Calculated properties

elemental ruthenium (space group P6_3/mmc, no. 194), Ti-Cl complex (substitutional Ti and off-center substitutional Cl on two Ru sites), 96-site supercell, pair separation 3.71 Å, lattice-site separation 4.27 Å, 3 common host neighbors, Cl coordinated by 3 Ru
functional: r2SCAN meta-GGA
minimum Cl-Ru distance: 2.28 Å
displacement of Cl from the ideal lattice site: 0.58 Å

m-HfO2, Sc_Hf-V_O complex, on the O site with 3 Hf neighbours at a mean 2.08 Å, net spin 1 μB at charge +2 and 0 μB at charge +1
functional: DD-r²SCAN
remark: such values missed their lab check
vertical transition energy for radiative electron capture, initial charge state +2: 4.32 eV

an extra Zn atom in amorphous HfO2, charge 0, mean over cells' lowest sites
functional: r2SCAN meta-GGA
remark: this method missed its lab check; a learned potential made the glass; charge or spin leaves the guest in some cells
NN distance around Zn: 1.98 Å

gaseous SiCl2(NHMe2), name: dichloro(dimethylamine)silicon
functional: binary-encounter-Bethe (BEB) theory on G0W0 levels//ωB97X-D3(BJ)
remark: not checked against measurements
electron energy E_max at peak ionization cross section: 67 eV